First-principles data

TM gives In2Al5GaTe2Se2S4 (Cm, no. 8) (remark: doubtful: it includes the strain energy of another functional's geometry) an alloy formation enthalpy from the Cm parent compounds In2Al5GaTe4S4 and In2Al5GaSe4S4 of 0.260 meV atom⁻¹.